Calculated properties

According to hybrid DFT (HSE06), MgSc2Fe in P4/mmm (-1% biaxial strain in the (001) plane) (remark: without LO-TO splitting) has a maximum zone-center phonon frequency (no LO-TO splitting) of 294 cm^-1.

According to DFT-LDA, Co2CuNi in P4mm (remark: without LO-TO splitting) has a maximum zone-center phonon frequency (no LO-TO splitting) of 295 cm^-1.

At the SevenNet-l3i5 (machine-learned potential) level, CuInMn2 in F-43m (remark: without LO-TO splitting) shows a maximum zone-center phonon frequency (no LO-TO splitting) of 203 cm^-1.

At the SevenNet-0 (machine-learned potential) level, CuO2Rb5Te in P4/mmm (remark: without LO-TO splitting) shows a maximum zone-center phonon frequency (no LO-TO splitting) of 647 cm^-1.

According to DFT (PBEsol), Al4AsNP2 in Pm (remark: without LO-TO splitting) has a maximum zone-center phonon frequency (no LO-TO splitting) of 619 cm^-1.

At the SevenNet-l3i5 (machine-learned potential) level, Pt5SbSn in P4/mmm (remark: without LO-TO splitting) shows a maximum zone-center phonon frequency (no LO-TO splitting) of 191 cm^-1.

According to DFT (PBEsol), AsCl6Ga in R-3 (remark: without LO-TO splitting) has a maximum zone-center phonon frequency (no LO-TO splitting) of 307 cm^-1.

According to PET-MAD-S 1.6 (machine-learned potential), WGaBr6 in F-43m (remark: without LO-TO splitting) has a maximum zone-center phonon frequency (no LO-TO splitting) of 236 cm^-1.

According to DFT (PBEsol), Mn2Sn2U in I4/mmm (remark: not the ground state; without LO-TO splitting) has a maximum zone-center phonon frequency (no LO-TO splitting) of 244 cm^-1.

At the PET-OMat-S (machine-learned potential) level, Co4FeNi in P6/mmm (remark: without LO-TO splitting) shows a maximum zone-center phonon frequency (no LO-TO splitting) of 293 cm^-1.

According to DFT (PBEsol), CCoFe2La in P4/mmm (remark: without LO-TO splitting) has a maximum zone-center phonon frequency (no LO-TO splitting) of 509 cm^-1.

At the MACE-MPA-0 (machine-learned potential) level, La4AsP2Se in P2/m (remark: without LO-TO splitting) shows a maximum zone-center phonon frequency (no LO-TO splitting) of 240 cm^-1.

At the PET-MAD-S 1.6 (machine-learned potential) level, F6HfSr in R-3 (remark: without LO-TO splitting) shows a maximum zone-center phonon frequency (no LO-TO splitting) of 624 cm^-1.

At the SevenNet-l3i5 (machine-learned potential) level, NaYSSe in R3m (remark: without LO-TO splitting) shows a maximum zone-center phonon frequency (no LO-TO splitting) of 251 cm^-1.

At the PET-OMat-S (machine-learned potential) level, AuCr2Se4 in Fd-3m (remark: without LO-TO splitting) shows a maximum zone-center phonon frequency (no LO-TO splitting) of 273 cm^-1.

As measured, O2Ti (rutile, P42/mnm) has a highest zone-centre phonon of 826 cm⁻¹ (Raman-active B2g mode). According to DFT (PBEsol), O2Ti in P63/mmc (remark: without LO-TO splitting) has a maximum zone-center phonon frequency (no LO-TO splitting) of 1003 cm^-1.

According to GFN1-xTB (tight binding), GeSi3Sn in C2/m (remark: without LO-TO splitting) has a maximum zone-center phonon frequency (no LO-TO splitting) of 446 cm^-1.

According to SevenNet-l3i5 (machine-learned potential), CuPd2Sn in P4/mmm (remark: without LO-TO splitting) has a maximum zone-center phonon frequency (no LO-TO splitting) of 179 cm^-1.

According to PET-OMat-S (machine-learned potential), BeHgSe6Te4Zn8 in C2 (remark: without LO-TO splitting) has a maximum zone-center phonon frequency (no LO-TO splitting) of 436 cm^-1.

According to DFT (PBEsol), Au2Mo3 in I4/mmm (remark: without LO-TO splitting) has a maximum zone-center phonon frequency (no LO-TO splitting) of 259 cm^-1.

At the PET-OMAD-S (machine-learned potential) level, Ag4La5Zn in P4/mmm (remark: doubtful: it relaxed to a cell whose proportions differ from the given one's by over 8%; without LO-TO splitting) shows a maximum zone-center phonon frequency (no LO-TO splitting) of 121 cm^-1.

At the DFT (PBEsol) level, HgSe2Zn in P-4m2 (remark: without LO-TO splitting) shows a maximum zone-center phonon frequency (no LO-TO splitting) of 208 cm^-1.

According to PET-MAD-S 1.6 (machine-learned potential), Cu3W13 in Amm2 (remark: without LO-TO splitting) has a maximum zone-center phonon frequency (no LO-TO splitting) of 215 cm^-1.

At the rVV10 level, C11H15CuCl2N2O2 in P1 (remark: doubtful: the cell isn't fully relaxed; without LO-TO splitting) shows a maximum zone-center phonon frequency (no LO-TO splitting) of 3389 cm^-1.

According to DFT (PBEsol), NaBaSnNbO6 in F-43m (remark: without LO-TO splitting) has a maximum zone-center phonon frequency (no LO-TO splitting) of 837 cm^-1.

According to DFT (PBEsol), Al2CoLu in Cmcm (remark: without LO-TO splitting) has a maximum zone-center phonon frequency (no LO-TO splitting) of 352 cm^-1.

According to DFT (PBEsol), AuF6KNaRb in F-43m (remark: without LO-TO splitting) has a maximum zone-center phonon frequency (no LO-TO splitting) of 492 cm^-1.

According to DFT-LDA, a 2D slab of SSeSn2 (remark: without LO-TO splitting) has a maximum zone-center phonon frequency (no LO-TO splitting) of 272 cm^-1.

According to DFT (PBEsol), B2Cr2Pt in Immm (remark: not the ground state; doubtful; without LO-TO splitting) has a maximum zone-center phonon frequency (no LO-TO splitting) of 934 cm^-1.

According to hybrid DFT (HSE06), tetragonal MnRh2Sb (remark: without LO-TO splitting) has a maximum zone-center phonon frequency (no LO-TO splitting) of 221 cm^-1.

According to SevenNet-l3i5 (machine-learned potential), LuInAl2O6 in P4/mmm (remark: without LO-TO splitting) has a maximum zone-center phonon frequency (no LO-TO splitting) of 843 cm^-1.

According to PET-OMat-S (machine-learned potential), Cl6In2NaY in R3 (remark: without LO-TO splitting) has a maximum zone-center phonon frequency (no LO-TO splitting) of 257 cm^-1.